Computed values

the gas-phase dissociation CH2Br⁻ → CHBr⁻ + H | ωB97M-V//ωB97X-D3(BJ) (remark: not checked against measurements) | dissociation energy at 0 K: 3.81 eV